DFT results

When the (1 2 1) surface of TiO₂-II is calculated with r2SCAN+rVV10, the surface energy γ is 1.4 J/m^2. Measurements on TiO2 (rutile, P42/mnm) find a mean surface energy of 2.2 J/m² (calorimetry).
When the (101̄0) surface of Pd₂₀Sb₇ (R3̄) is calculated with r2SCAN+rVV10, the surface energy γ is 1.6 J/m^2.
We ran DFT-r2SCAN on the (601) surface of Zr6Nb2O17 (C2) and found that its surface energy γ is 1.5 J/m^2.
When the (1 0 0) surface of B2 LaCd is calculated with DFT-r2SCAN, the surface energy γ is 1.0 J/m^2.
When the (3 1 0) surface of Co₃PbSn₅ (C2/m) is calculated with DFT-r2SCAN, the surface energy γ is 0.9 J/m^2.
We ran DFT-r2SCAN on the (001) surface of Mg3Ag2 (I4/mmm) and found that its surface energy γ is 0.8 J/m^2.
We ran DFT-r2SCAN on the (101) surface of ZrVCo (Amm2) and found that its surface energy γ is 2.4 J/m^2.
We ran DFT-r2SCAN on the (1 1 0) surface of cubic Laves phase GdRh₂ and found that its surface energy γ is 1.8 J/m^2.
We ran r2SCAN+rVV10 on the (1 0 1) surface of Y₄Ga₂O (I4/mmm) and found that its surface energy γ is 1.3 J/m^2.
We ran DFT-r2SCAN on the (221) surface of V20PdSi4C7 (Cmm2) and found that its surface energy γ is 2.6 J/m^2.
We ran r2SCAN+rVV10 on the (10-17) surface of La2BiTe (R-3m) and found that its surface energy γ is 0.8 J/m^2.
When the (1 0 1) surface of triclinic CuWO₄ is calculated with r2SCAN+U+rVV10, the surface energy γ is 0.9 J/m^2.
When the (1 1 0) surface of β-NaFeO2-type MgSnN₂ is calculated with r2SCAN+rVV10 (remark: may be polar), the surface energy γ is 2.0 J/m^2.
We ran r2SCAN+U on the (101̄2̄) surface of Y₇ScCr₈Te₈O₄₈ (P1̄) (remark: may be polar) and found that its surface energy γ is 1.3 J/m^2.
We ran DFT-r2SCAN on the (101̄0) surface of LaCuIn (P6̄2m) and found that its surface energy γ is 1.1 J/m^2.
We ran DFT-r2SCAN on the (101̄1) surface of PrMg₂Ni₈Pd (R3̄m) and found that its surface energy γ is 1.8 J/m^2.
We ran r2SCAN+rVV10 on the (1 0 2̄) surface of La₂IrGa (P2₁/m) and found that its surface energy γ is 1.0 J/m^2.
When the (20-1) surface of Hf3ZrN2 (C2/m) is calculated with DFT-r2SCAN, the surface energy γ is 2.2 J/m^2.
We ran r2SCAN+rVV10 on the (110) surface of Sc2ZrO (Cmmm) and found that its surface energy γ is 1.8 J/m^2.
When the (0 1 3) surface of ZrTiPd (Amm2) is calculated with DFT-r2SCAN, the surface energy γ is 1.8 J/m^2.
When the (0 0 1) surface of Cd₂Sn₂Sb₃As (C2) is calculated with DFT-r2SCAN, the surface energy γ is 0.5 J/m^2.
When the (0 1 2) surface of TiW₃ (Immm) is calculated with DFT-r2SCAN, the surface energy γ is 3.5 J/m^2.
When the (0 1 0) surface of Pd₆S (P2₁/c) is calculated with DFT-r2SCAN, the surface energy γ is 1.0 J/m^2.
We ran DFT-r2SCAN on the (3 3 1) surface of Th₂NiRu (Fm3̄m) (no spin) (remark: perhaps lowered by a distortion) and found that its surface energy γ is 1.0 J/m^2.